Calculated properties

The adsorbed product of the step AlMe2* → AlMe* + Me* (earlier: AlMe3 monomer dissociates at its bond to Me) on adsorbate-free W(110) (coverage = 0.88/nm2) was studied in r²SCAN on r²SCAN+rVV10 geometries (remark: the product may have lower forms), where its WF after adsorption equals 4.26 eV.

Within r²SCAN on r²SCAN+rVV10 geometries, reacted CF (split into C (on N and Ta) and F (on Ta)) on uncovered, distorted (100) face of TaN in its cubic phase (coverage = 0.65/nm2) (remark: the thin slab distorts; the surface is metastable, as it has a lower form; other products may be lower) is found to have a WF after adsorption of 3.73 eV.

Within r²SCAN on r²SCAN+rVV10 geometries, the adsorbed product of the step MoCl5 → MoCl4* + Cl* on adsorbate-free Pd(111) (coverage = 0.95/nm2) (remark: may be in another magnetic state; the product may have lower forms) is found to have a WF after adsorption of 5.45 eV.

Within r²SCAN on r²SCAN+rVV10 geometries, reacted PH3 (split into P (on Ta) and 3 × H (on Ta)) on adsorbate-free Ta(110) (coverage = 0.81/nm2) (remark: other products may be lower) is found to have a WF after adsorption of 4.89 eV.

Reacted MoOCl4 (split into Cl2MoO (on Rh) and 2 × Cl (on Rh)) on adsorbate-free Rh(111) (coverage = 1.01/nm2) was studied in r²SCAN on r²SCAN+rVV10 geometries (remark: other products may be lower), where its WF after adsorption equals 5.26 eV.

Intact adsorbed ZnEt2 on Ru(0001), with a quarter layer of O in hcp hollows (2×2) (coverage 0.57 per nm²) was studied in r²SCAN on r²SCAN+rVV10 geometries (remark: at best metastable, as a reacted form is lower), where its WF after adsorption equals 4.82 eV.